Computed values

Crystal  Case  Method  Remark  Adsorption energy, defined as E(adsorbate/surface) − E(surface) − E(free adsorbate) [eV]
CF₂ adsorbed on the hydroxylated anatase TiO₂ (001) surface (4.7 terminal OH nm⁻²)  adsorbed without dissociation, 0.78/nm²  RPBE-D3//r²SCAN+rVV10  not checked against measurements; the gap nearly closes, so it's sensitive to the cell and method; the real surface's reconstruction is left out; a bond of the surface opens  -1.08
methanol adsorbed on clean Cu₂O(111)  adsorbed without dissociation, 0.81/nm²  HSE06-D3//r²SCAN+rVV10  -  -1.26